[HSE06 ΔSCF on r2SCAN+rVV10 geometries] a-InGaZnO₄ with OH coverage of 6.9 nm⁻², C atom (in C6H17HfN2O; bonded to 3 H and N; C-N 1.45 Å) of the adsorbed product of the step O-Hf(NEtMe)3* + H2O → O-Hf(NEtMe)2(OH)* + HNEtMe (earlier: Hf(NEtMe)4 binds at O-H and loses NEtMe as HNEtMe), coverage 0.86 per nm² (remark: its lab check passed, but had no case like this; one small patch, and a learned potential made the glass; the surface is metastable, as it has a lower form; the product may have lower forms): EB(C 1s) (adsorbate-free surface E_vac = 0, calibrated to one experimental line) = 289.81 eV
[r2SCAN ΔSCF on r2SCAN+rVV10 geometries] α-cristobalite SiO₂ (101) with silanol number αOH = 4.9 nm⁻² (single silanols), C atom (in C6H18MoN3; bonded to 3 H and N; one of 6 alike) of the adsorbed product of the step O-H* + Mo(NMe2)4 → O-Mo(NMe2)3* + HNMe2, coverage 0.61 per nm² (remark: its lab check passed, but had no case like this; the product may have lower forms): EB(C 1s) (adsorbate-free surface E_vac = 0, calibrated to one experimental line) = 290.95 eV
[HSE06 ΔSCF on r2SCAN+rVV10 geometries] α-Al₂O₃(1-102) after hydroxylation, with 4.1 OH/nm² in terminal and 4.1 OH/nm² in bridging positions, C atom (in C2H6Al; bonded to 3 H and Al) of reacted AlMe3 (split into C2H6Al (on Al and O) and CH3 (on Al)), coverage 0.82 per nm² (remark: its lab check passed, but had no case like this; other products may be lower): EB(C 1s) (adsorbate-free surface E_vac = 0, calibrated to one experimental line) = 288.51 eV
[HSE06 ΔSCF on r2SCAN+rVV10 geometries] clean m-ZrO₂(-111), C atom (bonded to 3 H and Si; one of 3 alike) of intact adsorbed SiMe3(OMe), coverage 0.75 per nm² (remark: its lab check passed, but had no case like this; at best metastable, as a reacted form is lower): EB(C 1s) (adsorbate-free surface E_vac = 0, calibrated to one experimental line) = 290.12 eV
[PBEsol ΔSCF on r2SCAN+rVV10 geometries] Si(100)-(2×1), with one Cl on each dimer atom, C atom (bonded to 2 H, and to Cl and Si of the surface) of intact adsorbed CH2, coverage 0.85 per nm² (remark: at best metastable, as a reacted form is lower; less sure, as electrons probably drifted into a level that the hole pulls down): EB(C 1s) (adsorbate-free surface E_vac = 0, calibrated to one experimental line) = 290.95 eV
[PBEsol ΔSCF on r2SCAN+rVV10 geometries] bare (111)-oriented copper surface, C atom (bonded to 3 H and C) of intact adsorbed AlH3(NEtMe2), coverage 1.14 per nm² (remark: its lab check passed, but had no case like this; at best metastable, as a reacted form is lower; the hole is probably overscreened in this small cell; a charge-transfer final state, so the main line may lie higher): C 1s binding energy (referenced to the Fermi level, calibrated to one measured line) = 285.91 eV
[r2SCAN ΔSCF on r2SCAN+rVV10 geometries] bare (111)-oriented palladium surface, C atom (in C6H18N3Si; bonded to 3 H and N; 3.3 Å above the adsorbate-free surface's top heavy atom) of reacted SiH(NMe2)3 (split into C6H18N3Si (on Pd) and H (on Pd)), coverage 0.95 per nm² (remark: its lab check passed, but had no case like this; other products may be lower): C 1s binding energy (referenced to the Fermi level, calibrated to one measured line) = 285.25 eV
[PBEsol ΔSCF on r2SCAN+rVV10 geometries] bare (110)-oriented tungsten surface, C atom (bonded to 3 C and Ru) of intact adsorbed (2,4-dimethylpentadienyl)(ethylcyclopentadienyl)ruthenium, coverage 0.88 per nm² (remark: its lab check passed, but had no case like this; partly dissociated, with a bond stretched by over 18%; a charge-transfer final state, so the main line may lie higher): C 1s binding energy (referenced to the Fermi level, calibrated to one measured line) = 284.93 eV
[r2SCAN ΔSCF on r2SCAN+rVV10 geometries] bare zinc-blende ZnS(110), C atom (bonded to 3 H and C) of intact adsorbed acetic acid, coverage 0.82 per nm² (remark: its lab check passed, but had no case like this): EB(C 1s) (adsorbate-free surface E_vac = 0, calibrated to one experimental line) = 291.17 eV
[PBEsol ΔSCF on r2SCAN+rVV10 geometries] (0001)-oriented β-Si₃N₄ with 6.0 F per nm² and 6.0 NH per nm², C atom (in C2H6N; bonded to 3 H and N; one of 2 alike) of reacted Zr(NMe2)4 (split into C6H18FN3Zr (with F from the slab, with no bond to the surface) and C2H6N (on Si)), coverage 0.67 per nm² (remark: its lab check passed, but had no case like this; other products may be lower): EB(C 1s) (adsorbate-free surface E_vac = 0, calibrated to one experimental line) = 290.74 eV
[PBEsol ΔSCF on r2SCAN+rVV10 geometries] HfO₂(001) (monoclinic, aminated, 3.8 bridging NH₂ + 3.8 bridging OH per nm²), C atom (in C5HF6O2; bonded to H and 2 C) of reacted hexafluoroacetylacetone (enol) (split into C5HF6O2 (on Hf) and H (on O)), coverage 0.95 per nm² (remark: its lab check passed, but had no case like this; the surface is metastable, as it has a lower form; other products may be lower): EB(C 1s) (adsorbate-free surface E_vac = 0, calibrated to one experimental line) = 289.24 eV
[RPBE ΔSCF on r2SCAN+rVV10 geometries] bare (110)-oriented tantalum surface, C atom (in C6H18N3Ti; bonded to 3 H and N; C-N 1.47 Å; one of 5 alike) of the adsorbed product of the step Ti(NMe2)4 → Ti(NMe2)3* + NMe2*, coverage 0.81 per nm² (remark: its lab check passed, but had no case like this; the product may have lower forms): C 1s binding energy (referenced to the Fermi level, calibrated to one measured line) = 285.58 eV
[PBEsol ΔSCF on r2SCAN+rVV10 geometries] bare θ-TaN(0001), ending in Ta, C atom (in C4H12NSi; bonded to 3 H and N; C-N 1.46 Å) of reacted SiMe2(NMe2)2 (split into C4H12NSi (on Ta) and C2H6N (on Ta)), coverage 1.12 per nm² (remark: its lab check passed, but had no case like this; the surface is metastable, as it has a lower form; other products may be lower): C 1s binding energy (referenced to the Fermi level, calibrated to one measured line) = 285.65 eV
[r2SCAN ΔSCF on r2SCAN+rVV10 geometries] bare TiN (100) substrate, C atom (in CH3; bonded to 3 H, and to Ti of the surface; one of 2 alike) of the adsorbed product of the step AlMe2* → AlMe* + Me* (earlier: AlMe3 monomer dissociates at its bond to Me), coverage 0.86 per nm² (remark: its lab check passed, but had no case like this; the program warned about the relaxation's electronic state; the product may have lower forms): C 1s binding energy (referenced to the Fermi level, calibrated to one measured line) = 282.87 eV
[PBEsol ΔSCF on r2SCAN+rVV10 geometries] bare (110)-oriented molybdenum surface, C atom (bonded to O and Cr, and to 3 Mo of the surface; one of 3 alike) of intact adsorbed Cr(CO)6, coverage 0.89 per nm² (remark: its lab check passed, but had no case like this): C 1s binding energy (referenced to the Fermi level, calibrated to one measured line) = 284.86 eV
[PBEsol ΔSCF on r2SCAN+rVV10 geometries] Ru(0001)-p(2×2)-O (θ = 1/4, hcp sites), C atom (in C8H20N2Si; bonded to 3 C and N; C-C 1.52 to 1.53 Å, C-N 1.52 Å) of reacted SiH2(NHtBu)2 (split into C8H20N2Si (on O and Ru) and 2 × H (on Ru)), coverage 0.57 per nm² (remark: its lab check passed, but had no case like this; other products may be lower): C 1s binding energy (referenced to the Fermi level, calibrated to one measured line) = 285.96 eV